DFT results

rhombohedral Ga5P3Sb2 [R3m, rhombohedral]
functional: PBEsol
cell volume per atom: 23.3 A^3/atom